DFT results

1. BiSb$_5$As$_3$Se$_3$ (space group Cm): BEEF-vdW (remark: doubtful: it includes the strain energy of another functional's geometry) E$_{mix}$ (ref. Bi$_2$AsSe and Sb$_2$AsSe, both R$\bar{3}$m) 2.773 meV/atom